Crystal; Space group; System; Functional; Remark; a_iso(⁷³Ge) [MHz]; Anisotropic ⁷³Ge hyperfine coupling constant b (A∥ = a + 2b) [MHz]
diamond-cubic Ge; Fd-3m; vacancy of Ge next to a vacancy of Ge, at the measured lattice, charge -1, spin 1/2, about Cs symmetry, nucleus: Ge with 4 Ge at 2.45 to 2.50 Å, 2.5 Å from the atom with the most spin, mean of 2 alike, the lower in isotropic coupling's size of 2 such; HSE06; "this charge is never the stable one; may be spin-contaminated; the isotropic part lacks core polarization"; -11.0; -2.43
zincblende SiGe; F-43m; interstitial C atom, an ordered alloy, charge +1, spin 1/2, about C2v symmetry, nucleus: Ge with 4 Si at 2.38 to 2.40 Å, 3.33 Å from the atom with the most spin, mean of 4 alike; r²SCAN on HSE06 geometries; "sensitive to the k-mesh; rough, as it's sensitive to the k-mesh; the isotropic part lacks core polarization"; -11.8; -2.39
rutile germania; P4_2/mnm; H–N complex (H_i–N_O), charge +1, spin 1/2, about Cs symmetry, nucleus: Ge with 5 O at 1.82 to 2.05 Å and 1 N at 1.90 Å, 1.9 Å from the atom with the most spin, mean of 2 alike; DD-PBE0 on HSE06 geometries; the isotropic part lacks core polarization; 21.4; 0.48